Simulation summary

## Pb2SnHgTe4 [#139]
DFT (PBEsol) results
D_calc: 8.256 g/cm^3
avg. NN distance r_NN: 3.105 Å
length of lattice vector a: 6.310 Å
cell length c: 25.14 Å

## ordered Hf0.75Zr0.25S2 [#12]
DFT-LDA results
D_calc: 5.844 g/cm^3
avg. NN distance r_NN: 2.482 Å
length of lattice vector a: 12.42 Å
unit-cell parameter b: 7.203 Å
cell length c: 5.611 Å
∠(a, c) of the conventional cell: 90.01 °